ferroelectric orthorhombic HfO₂, substitutional titanium impurity at the hafnium site adjacent to a substitutional zirconium impurity at the hafnium site, charge +1, spin 1/2, about C1 symmetry, nucleus: Hf with 7 O at 2.09 to 2.23 Å, 2.14 Å from the atom with the most spin
functional: DD-PBE0 on HSE06 geometries
remark: a lower, rearranged state exists; the electron may be partly the host's own
Voronoi atomic spin population ρ: -0.008 electrons

3C-SiC in F4̄3m, #216, substitutional zinc impurity at the silicon site, M_tot = 2 μ_B at q = 0, M_tot = 1 μ_B at q = -1
functional: DD-r2SCAN
remark: the carrier changes its orbital on the way; from an extrapolated curve; such barriers missed their lab check, and real ones can be far lower
ΔE_b for electron capture, q = 0 (classical, from potential energy curves along the configuration coordinate): 1.29 eV
classical h⁺ capture barrier (CCD curve crossing, q_initial = -1): 0.50 eV

adsorbate-free Co(0001), surface Co atom (bonded to 9 Co, and to C of the adsorbate; 0.1 Å above the adsorbate-free surface's top heavy atom; one of 3 alike) beside reacted CF2 (split into CF (on Co) and F (on Co)), surface concentration Γ = 1.19 nm⁻²
functional: PBEsol ΔSCF on r2SCAN+rVV10 geometries
remark: its lab check passed, but had no case like this; its calibration, in a metal, may not carry over; other products may be lower; about the mean of a spin-split line
E_B(Co 2p3/2) (E_F = 0, calibrated to one experimental line): 778.30 eV

reaction Sc(N(CH3)2)3* → Sc(N(CH3)2)2* + N(CH3)2* on Al/Sc-terminated Al3Sc(111) precovered with 10.3 Sc per nm², slab area 2.03 × 10⁻¹⁴ cm² per cell
functional: optB88-vdW//rev-vdW-DF2
remark: the same calculation in rev-vdW-DF2 missed its lab check on clean surfaces' barriers
activation barrier relative to the adsorbed reactant: 0.70 eV
E_TS relative to the gas-phase reactant: -4.02 eV
coverage-induced shift of the transition-state energy from its clean-surface value, both relative to the gas phase: -1.90 eV

hydroxylated (0001) surface of hexagonal La₂O₃ with 10.0 OH groups per square nanometer, band of the O-H stretch of weakly hydrogen-bonded OH bonded to three La (the higher in wavenumber of 2 such; 2 modes per cell) at the reacting site after the step O-H* + HfCl4 → O-HfCl3* + HCl, computational cell 1.2 nm² in area
functional: r2SCAN+rVV10
remark: such values missed their lab check in r2SCAN+rVV10; one of several forms of this termination; the product may have lower forms
minimum harmonic wavenumber among the band's modes: 3755 cm⁻¹
highest harmonic normal-mode frequency within the band: 3787 cm⁻¹
harmonic frequency (E ⊥ surface): 3771 cm⁻¹
ω_harm (E ∥ surface): 3766 cm⁻¹

am-Ga₂O₃, O vacancy (charge +2)
functional: r2SCAN meta-GGA
remark: not checked against measurements; a learned potential made the glass; with the core hole its sign may differ; some sites aren't minima in HSE06; some sites include a lasting rearrangement of the glass
spread (1σ) of the initial-state O 1s BE shift among 39 sites, each the average over O atoms within 4 Å of the defect, relative to the same atoms in the defect-free structure: 0.17 eV

reaction cyclo[C(CHCH2)CHCHCHCH]* → cyclo[C(CCH2)CHCHCHCH]* + H* on Ru/Si-terminated CsCl-type RuSi(110) precovered with 14.4 Si per nm², slab area 0.97 × 10⁻¹⁴ cm² per cell
functional: harmonic transition-state theory on RPBE//rev-vdW-DF2
remark: the surface itself rearranges; the barrier may be too high, as the path starts above the reactants' lowest state; the layer rearranges into a higher form than its reference, and a lower one may exist
log10 of the site-normalized backward rate constant in s⁻¹ at unit coverages, 300 °C: 1.8

wurtzite AlN, substitutional cobalt impurity at the aluminum site, M_tot = 4 μ_B at q = 0, M_tot = 3 μ_B at q = -1
functional: HSE06 hybrid DFT
remark: such energies were too low in their lab check
vertical emission energy for radiative electron capture at charge state 0: 2.83 eV
E_abs for electron photoemission to the conduction band from q = -1 (vertical): 4.15 eV
vertical emission energy for radiative hole capture at charge state -1: 1.44 eV
E_opt (vertical), hole photoionization to the valence band from charge 0: 2.76 eV

adsorbate-free Ru(0001), band of the skeletal bend at CH bonded to two C and Co (mixed with the antisymmetric Co-C stretch of CH bonded to two C and Co; 2 modes per cell) at the reacting site after the step CoCp(CO)2 → Co(C5H5)(CO)* + CO*, computational cell 1.0 nm² in area
functional: r2SCAN+rVV10
remark: such values missed their lab check in r2SCAN+rVV10; the product may have lower forms
minimum harmonic wavenumber among the band's modes: 590 cm⁻¹
highest harmonic normal-mode frequency within the band: 595 cm⁻¹

CCCHCC adsorbed on Al/Ru-terminated RuAl(110)
functional: rev-vdW-DF2
remark: this method missed its lab check
formation energy relative to CH₄(g) and H₂(g): 6.74 eV

ZrHCp2Cl adsorbed on Al-terminated D023-ZrAl3(110)
functional: rev-vdW-DF2
remark: this method missed its lab check; some starts fell apart, so it may be short-lived
formation energy referenced to solid Zr and gas-phase CH₄, HCl and H₂: 6.36 eV

a-InZnO (In:Zn = 1:3), In atom (bonded to 5 O; 3.48 Å from the defect) at an O vacancy holding one H (charge -1; as H on metal; the missing O was bonded to 1 In and 3 Zn; nearest metals Zn at 1.5 Å, Zn at 1.9 Å, In at 2.2 Å, Zn at 2.7 Å and Zn at 2.9 Å)
functional: r2SCAN meta-GGA
remark: not checked against measurements; a learned potential made the glass; it may ionize in a larger cell; metals trap two of the electrons, and in HSE06 such forms are almost never as stable as charge +1; without the cell's charged background, about 0.2 eV higher per unit of positive charge; with the core hole its sign may differ
In 1s binding energy shift in the initial-state approximation, relative to the In mean in the pristine film: 0.10 eV
In 1s binding energy shift in the initial-state approximation, relative to the same atom without the defect: -0.02 eV

Ir in Fm3̄m, #225, random substitution of iridium by platinum, 25.0 defects per 100 lattice sites
functional: LDA on PBEsol geometries
N(E_F): 1.1 states/(eV atom)

α-cristobalite SiO2(101) with 4.9 single silanols per nm², Si atom (in C4H11O2Si; bonded to H and 2 O, and to O of the surface) of the adsorbed product of the step O-Si(OEt)3* → O-SiH(OEt)2* + MeCH=O (earlier: Si(OEt)4 binds at O-H and loses OEt as EtOH), coverage 0.61 per nm²
functional: PBEsol ΔSCF on r2SCAN+rVV10 geometries
remark: not checked against measurements; the product may have lower forms
core-level Si 2p3/2 binding-energy shift (relative to Si bonded to 4 O in gaseous Si(OEt)4): 0.71 eV

Ru_2 supported on Si(100)(2×1)-Cl, two Cl per dimer (one on each dimer atom), lowest-energy structure found, surface reactions included
functional: r2SCAN+rVV10
remark: this method missed its lab check; an atom lies within the surface; the lowest form lies wholly beneath the top layer; it reacts with the surface, and a lower structure may well be missing
per-atom energy with the bulk metal as zero: 1.20 eV

HfSiO4 in I41/amd, F on O's site next to La on Hf's site, charge -1, spin 1/2, about Cs symmetry, nucleus: Si with 4 O at 1.64 to 1.68 Å, 2.87 Å from the atom with the most spin
functional: r2SCAN on HSE06 geometries
remark: this charge is never the stable one
Voronoi atomic spin population ρ: 0.120 electrons

a-GaZnO (Ga:Zn = 2:1), O atom (bonded to 1 Ga and 3 Zn; 3.06 Å from the defect) at interstitial H (charge -1; as H on metal; nearest metals Zn at 1.7 Å, Ga at 1.7 Å, Ga at 2.8 Å, Ga at 3.0 Å and Ga at 3.4 Å)
functional: r2SCAN meta-GGA
remark: not checked against measurements; a learned potential made the glass; usually not the lowest form at this charge; without the cell's charged background, about 0.2 eV higher per unit of positive charge; with the core hole its sign may differ
O 1s binding energy shift in the initial-state approximation, relative to the O mean in the pristine film: 1.08 eV
O 1s binding energy shift in the initial-state approximation, relative to the same atom without the defect: 0.07 eV

wurtzite GaN in P6₃mc, #186, substitutional manganese impurity at the gallium site adjacent to a substitutional sulfur impurity at the nitrogen site, charge +1, spin 2, about Cs symmetry, nucleus: Ga with 4 N at 1.94 to 1.98 Å, 3.13 Å from the atom with the most spin, mean of 2 alike
functional: HSE06 hybrid DFT
Voronoi atomic spin population ρ: 0.003 electrons
site-projected net spin of s character (PAW sphere): 0.002 electrons
p contribution to the site's PAW-sphere spin magnetisation: 0.001 electrons
d-orbital spin population in the atom's PAW sphere: -0.001 electrons

elementary step cyclo[C(CHCH₃)CH(O)CHCHCH]* → cyclo[C(CHCH₂)CH(O)CHCHCH]* + H* on the Rh(100) surface
functional: r2SCAN+rVV10//rev-vdW-DF2
remark: not checked against measurements
reaction energy with each species adsorbed separately: -0.43 eV

α-Al₂O₃, substitutional germanium impurity at the aluminum site adjacent to a substitutional magnesium impurity at the aluminum site, lowest-energy structure taken separately for each charge
functional: r2SCAN meta-GGA
remark: the pair may not be bound; not checked against measurements
lowest principal value of the elastic dipole tensor for q = -2, E_F = E_VBM (positive = expansive): 10.2 eV
intermediate principal value of the elastic dipole tensor (positive = expansive) for charge state -2, Fermi level at the VBM: 35.4 eV
P_max(q = -2, E_F = E_VBM), largest eigenvalue of the elastic dipole tensor (positive = expansion): 38.9 eV

monoclinic ZrO₂, substitutional tantalum impurity at the zirconium site adjacent to a substitutional yttrium impurity at the zirconium site, charge +1, spin 1/2, about C1 symmetry, nucleus: O with 2 Zr at 2.17 to 2.19 Å and 1 Y at 2.36 Å, with the most spin
functional: HSE06 hybrid DFT
p contribution to the site's PAW-sphere spin magnetisation: 0.657 electrons

silicon-doped rocksalt Zn₀.₆₇Mg₀.₃₃O, dopant site fraction 2.08%, compensating cation-vacancy site fraction 2.08%, unstressed, disorder represented by a single Zn₃₀Mg₁₆SiO₄₈ quasirandom cell
functional: DFT (PBEsol)
remark: not checked against measurements
lattice constant a: 4.240 Å

a CuInP2S6-type monolayer of AgAlP2Se6, in a form with no polar shift, on its own relaxed lattice
functional: r2SCAN+rVV10
remark: not checked against measurements; it has no polar well
ΔE relative to the polar state: 0.0 meV per 10-atom cell

short-circuited Rh(001)/PbZr₀.₅Ti₀.₅O₃(001)/Rh(001) capacitor with a tetragonal P4mm film, 16 cation planes thick, ending in (Zr,Ti)O2 below and PbO above, ordered alloy, fcc Rh strained to fit the film, single domain
functional: RPBE on r2SCAN+rVV10 geometries
remark: not checked against measurements; the electrode is strained by up to 6.0%; an interface reacted
polarisation-induced change in mean electron barrier Δφ_n (both interfaces, up state minus down state): 0.34 eV
[E(P↑) − E(P↓)]/A: -1.01 J m-2

V_O+2H complex in a-InGaO (In:Ga = 1:5)
functional: r2SCAN meta-GGA
remark: a learned potential made the glass; not checked against measurements
site-to-site standard deviation of the lowest single-hop barrier from two metal-bound H atoms to one metal-bound H and a hydroxyl group in charge state 0: 0.36 eV

the reaction SiH4* + F* → SiH3* + HF* on Si-terminated HfSi(210) (axes b < c < a)
functional: rev-vdW-DF2
Si-H bond length in the transition state (breaking bond): 2.35 Å
d_TS(H-F), forming bond: 1.17 Å
abs(ν_imag) at the TS, rigid slab: 902 cm⁻¹
net QTAIM charge on the adsorbate in the transition state: -0.92 e
ZPE correction to E_a,fwd: -0.14 eV

cubic diamond (C), monovacancy adjacent to a monovacancy, charge -1, spin 1/2, about Cs symmetry, nucleus: C with 3 C at 1.50 Å, 2.64 Å from the atom with the most spin
functional: HSE06 hybrid DFT
remark: may be spin-contaminated
¹³C hyperfine tensor eigenvalue with the smallest absolute value: 212 MHz
middle principal component of the carbon-13 HFC tensor (ordered by magnitude): 213 MHz
principal ¹³C hyperfine coupling constant of largest magnitude: 349 MHz
core contribution to A_iso(¹³C): -49.4 MHz

amorphous mixed oxide of indium, gallium and zinc in the atomic proportions 1:1:2, O atom (bonded to 1 Ga and 2 Zn; 2.07 Å from the defect) at interstitial H (charge +1; as a hydroxyl; nearest metals Ga at 2.4 Å, Zn at 2.5 Å, Ga at 2.7 Å, Zn at 2.8 Å and In at 2.9 Å)
functional: LAK on r2SCAN geometries
remark: such values missed their lab check; a learned potential made the glass
C_Q(¹⁷O): 3.28 MHz

Zr interstitial in a-Ru₈₀P₂₀, geometry-optimized from the largest cavities, site average
functional: r2SCAN meta-GGA
remark: this method missed its lab check; a learned potential made the glass; other atoms move most in some hops; single hops understate the barrier to diffusion
activation energy of the lowest-barrier elementary jump: 2.15 eV

thermal ALD of TiSi2 on Si/Ti-terminated C54-TiSi2(131) (axes a < b < c) from Ti(N(CH3)2)2Cl2, then SiH3CH3, doses: 10 Pa for 2 s then 100 Pa for 10 s, with 5 s purges
functional: a mean-field microkinetic model on RPBE//rev-vdW-DF2 (worse than guessing on published processes)
remark: this model missed its lab check; growth from the precursor alone may be false; the model has no sink for the precursor's carbon, so any that stays limits growth; saturation is unsure, as dense layers rebuild the surface; no growth of TiSi2, with solid C favoured; that may be false, as this functional puts deposition too far uphill
net per-cycle Si growth at 400 °C: 0.00 atoms/nm²
net per-cycle Ti growth at 400 °C: 0.00 atoms/nm²

amorphous phase of InGaZnO₄ (3 K/ps quench), O atom (bonded to 2 In and 1 Ga; 3.28 Å from the defect) at an O vacancy with one H 2.9 Å away (charge -1; as H on metal; the missing O was bonded to 3 In; the metals nearest to the vacant site are In at 1.9 Å, In at 1.9 Å, In at 2.0 Å, Zn at 2.9 Å and Ga at 3.5 Å)
functional: HSE06 on r2SCAN geometries
remark: such values missed their lab check; a learned potential made the glass; metals trap two of the electrons, and in HSE06 such forms are almost never as stable as charge +1; includes a lasting rearrangement of the glass
C_Q(¹⁷O): 5.48 MHz

one Sc atom on suspended single-layer 1H-WS₂ with a vacancy cluster of one W plus three nearest-neighbour S atoms, cut from the top face, at the top of the penetration barrier
functional: r2SCAN+rVV10
E_def(sheet): 1.91 eV